* Cd₄SeS₃ (P4̄3m, #215): r2SCAN+rVV10 shear modulus 16 GPa, Young's modulus 43 GPa
* InTa₂Se₄ (P6₃/mmc, #194): r2SCAN+rVV10 shear modulus 32 GPa, Young's modulus 80 GPa
* Cs₃In₂Br₇ (I4/mmm, #139): DFT (r2SCAN) shear modulus 7 GPa, Young's modulus 18 GPa
* EuPd₃O₄ (Pm3̄n, #223): DFT (r2SCAN) shear modulus 60 GPa, Young's modulus 162 GPa
* MnGeO4 (I41md): r2SCAN+U shear modulus 141 GPa, Young's modulus 356 GPa
* HfFeAl (Cmcm, #63): DFT (r2SCAN) shear modulus 94 GPa, Young's modulus 228 GPa
* Sr₂ZnSn₃ (P6₃/mmc, #194): DFT (r2SCAN) shear modulus 28 GPa, Young's modulus 68 GPa
* B₁₆Se₁₅S (Cm, #8): r2SCAN+D4 shear modulus 39 GPa, Young's modulus 92 GPa
* HfZr₇Mo₈O₃₂ (I4̄2m, #121): r2SCAN+U shear modulus 141 GPa, Young's modulus 361 GPa
* Ca₄Ti₄O₁₁ (P1, #1): r2SCAN+rVV10 shear modulus 87 GPa, Young's modulus 223 GPa
* In2Ga4O9 (C2/m): DFT-PBEsol shear modulus 61 GPa, Young's modulus 161 GPa
* La₃Pd₄Zn₄ (Immm, #71): r2SCAN+rVV10 shear modulus 20 GPa, Young's modulus 56 GPa